Simulation summary

Formula & Symmetry & Theory & Result \\
\hline
Gd1 H3 O3 & P63/m, hexagonal & DFT-r2SCAN & elastic constant (C11) 112 GPa; elastic constant (C12) 46.5 GPa; elastic constant (C13) 59.3 GPa; elastic constant (C33) 173 GPa; elastic constant (C44) 25.3 GPa \\
Ga2 Mg2 Se5 & P-3m1, trigonal & r2SCAN+rVV10 & shear modulus 22.7 GPa; Young's modulus 57.4 GPa; Poisson ratio 0.26; density 4.64 g/cm³; hydrostatic bulk modulus 38.0 GPa; universal anisotropy index 0.98 \\
Cr2 Mn10 Y1 & Cmcm, orthorhombic & DFT-r2SCAN & states at the Fermi level per eV per atom of its element (Y 4d) 0.60; states at the Fermi level per eV per atom of its element (Cr 3d) 0.48; states at the Fermi level per eV per atom of its element (Mn 3d) 0.45 \\
C2 N1 Nb4 Sn1 & P-6m2, hexagonal & DFT-r2SCAN & nearest neighbours (Nb–C) 2.16 Å; nearest neighbours (Nb–N) 2.33 Å; nearest neighbours (Nb–Sn) 3.03 Å \\